First-principles data

| compound | space group | system | functional | remark | result |
|---|---|---|---|---|---|
| SiO2/Si0.75Ge0.25(110) strained to Si | - | Si dangling bond (backed by three Si, a centre of the Pb family) with Sb in place of the Si near the interface, in the Si0.75Ge0.25, 0.8 Å away from interface 2 | HSE06 | one site in one model; not checked against measurements | passivation reaction energy (negative if exothermic) exchanging atoms with rhombohedral Sb and Si (Fermi level at mid-gap of Si0.75Ge0.25) -0.73 eV |
| clean AlN(10-10) surface | - | C atom (in C2H5Zn; bonded to 2 H, C and Zn) of the adsorbed product of the step ZnEt2 → ZnEt* + Et*, θ = 1.08 nm⁻² | r²SCAN ΔSCF on r²SCAN+rVV10 geometries | not checked against measurements; the product may have lower forms | core-level C 1s binding-energy shift relative to C bonded to 2 H, C and Zn in gaseous ZnEt2 -0.25 eV; initial-state part of the C 1s binding-energy shift relative to C bonded to 2 H, C and Zn in gaseous diethylzinc 1.00 eV; final-state (screening) part of the C 1s shift (relative to C bonded to 2 H, C and Zn in gaseous ZnEt2) -1.25 eV |
| amorphous HfOF2 | - | reaction Hf* + 4 F* + HNMe2(g) → Hf vacancy + HfF3(NMe2)(g) + HF(g) at a top Hf atom (originally bonded to 6 F), 1.39 nm² cell | rev-vdW-DF2//r²SCAN+rVV10 | r2SCAN+rVV10 missed its lab check on which materials etch; one site of one small amorphous model | ΔE_overall per atom removed 3.31 eV |
| monoclinic hafnium(IV) oxide | #14 | C_O-S_O associate, charge +1, spin 1/2, on the O site with 3 Hf at a mean 2.08 Å and the O site with 3 Hf at a mean 2.08 Å, about C1 symmetry, nucleus: S with 1 C at 1.72 Å and 4 Hf at 2.42 to 3.06 Å, part of the defect, 1.72 Å from the atom with the most spin | DD-PBE0 on HSE06 geometries | the isotropic part lacks core polarization | A_iso(³³S) -4.69 MHz; ³³S axial hyperfine coupling constant b (where A∥ = a + 2b) 10.5 MHz |
| bare (0001) face of beta-Si3N4 | - | Ru atom (bonded to 7 C, and to N and Si of the surface) of intact adsorbed RuCp2, θ = 0.67 nm⁻² | PBEsol ΔSCF on r²SCAN+rVV10 geometries | not checked against measurements; the surface is metastable, as it has a lower form; partly dissociated, with a bond stretched by over 18%; less sure, as electrons probably drifted into a level that the hole pulls down; less sure for a transition metal in a compound | core-level Ru 3d5/2 binding-energy shift (relative to Ru bonded to 10 C in gaseous RuCp2) 0.73 eV |
| Ge(100)-(2×1) surface made up of H–Ge–Ge–SH dimers with all SH groups on one side of the row | - | band of the bend of SH bonded to Ge (the higher in wavenumber of 2 such; one mode per cell) at the reacting site before the step S-H* + HfCl4 → S-HfCl3* + HCl, in-plane cell area of 1.3 nm² | PBEsol | - | harmonic frequency 739 cm⁻¹ |
| amorphous Ga-Zn oxide (Ga:Zn = 2:1) | - | O atom (bonded to 2 Ga and 1 Zn; 3.50 Å from the defect) at an O vacancy with one H 3.5 Å away (charge -1; as H on metal; the missing O was bonded to 2 Ga and 1 Zn; the metals nearest to the vacant site are Ga at 1.3 Å, Ga at 1.8 Å, Zn at 2.1 Å, Ga at 3.2 Å and Ga at 3.5 Å) | HSE06 on r²SCAN geometries | such values missed their lab check; a learned potential made the glass; metals trap two of the electrons | ¹⁷O quadrupolar coupling constant C_Q 3.16 MHz |
| reaction Ru(C2H5)Cp(CO)2* + O* → Ru(CH3CH)Cp(CO)2* + OH* on Ru(0001) precovered with 5.0 O per nm² | - | in-plane cell area 1.59 nm² | harmonic transition-state theory on optB88-vdW//rev-vdW-DF2 | the same calculation in rev-vdW-DF2 missed its lab check on clean surfaces' barriers; may be too fast, as any rise to the separated fragments isn't counted | log₁₀(k1/s⁻¹), forward step, per site with θ = 1 for each adsorbed reactant, T = 200 °C 1.0; log₁₀(k1/s⁻¹), forward step, per site with θ = 1 for each adsorbed reactant, T = 300 °C 3.0; log₁₀(k1/s⁻¹), forward step, per site with θ = 1 for each adsorbed reactant, T = 400 °C 4.5 |
| the transition state of the gas-phase abstraction Al(CH3)2Cl + NH2 → Al(CH2)(CH3)Cl + NH3 | - | doublet path | ωB97X-D3(BJ) | - | C-H distance (breaking bond) 1.34 Å; C-H Mayer bond order (breaking bond) 0.52; length of the forming N–H bond 1.42 Å; Mayer bond index for the forming N-H bond 0.34 |
| low quartz SiO2(0001) with 9.7 F per square nanometre plus 5.6 adsorbed HF per square nanometre | - | surface area of 1.44 nm² per cell | r²SCAN+rVV10 | a rebuilt layer, which a real surface needn't reach; from a provisional projection | mean ICOHP per H–F bond, added H with 1 F neighbours -8.38 eV; average H–F ICOBI of added H atoms coordinated to 1 F 0.57 |
| F at the Σ11 STGB (boundary plane (113), tilt axis [1-10]) in fcc Al | - | solute in place of Al, solute density per area 2.52 nm⁻² | r²SCAN + Landauer transport | this method missed its lab check on pure metals' clean boundaries; may not be converged | increase in resistance-area product over the clean boundary 0.138 fΩ m²; specific resistance 0.484 fΩ m²; mean electron reflection probability 41.1 %; specific Landauer conductance (per unit area) 0.8477 ×10¹⁵ S/m² |
| wurtzite gallium mononitride | - | S_N-V_N associate, charge +1, spin 1/2, about C1 symmetry, nucleus: Ga with 3 N at 1.93 to 1.98 Å, 3.09 Å from the atom with the most spin | DD-PBE0 on HSE06 geometries | the isotropic part lacks core polarization | isotropic hyperfine parameter a(⁶⁹Ga) 730 MHz; b(⁶⁹Ga) (axial hf term, A∥ = a + 2b) 34.8 MHz |
| Si_Ta substitutional defect in amorphous Ir45Ta55 | - | averaged over sites | PBEsol on r²SCAN geometries | not checked against measurements; a learned potential made the glass; only 2 sites gave a value | substitution energy relative to bulk Si and bulk Ta -0.85 eV |
| dissociation of SiH3CH3* into SiH2CH3* and H* on the Si-terminated NbSi2(10-12) surface precovered with 13.7 Si atoms/nm² | - | in-plane cell area 1.53 nm² | harmonic transition-state theory on rev-vdW-DF2 | this method missed its lab check on clean surfaces' barriers; the layer has a lower arrangement that the search missed | log10 of the forward rate coefficient in s⁻¹ at 200 °C 5.1; log10 of the forward rate coefficient in s⁻¹ at 300 °C 6.2; log10 of the forward rate coefficient in s⁻¹ at 400 °C 7.0; log10 of the backward rate constant in site⁻¹ s⁻¹ at 300 °C and unit coverages 0.1; log10 of the reactive sticking probability at 300 °C -5.5 |
| decomposition of Al(CH3)2Cl* to Al(CH3)2* + Cl* over Al/Ni-terminated NiAl(110) in the presence of coadsorbed CO (8.5 nm⁻²) | - | in-plane cell area 0.94 nm² | rev-vdW-DF2 | this method missed its lab check on clean surfaces' barriers; the saddle has no imaginary mode on a rigid slab | ETS − EIS, with the adsorbed reactant as initial state 0.36 eV |
| ZnTe | F-43m | interstitial K | DD-RSH-CAM | the carriers may be the host's own; a lower state may be missing; a further charge may be stable; this method missed its lab check | only stable charge state 1 e |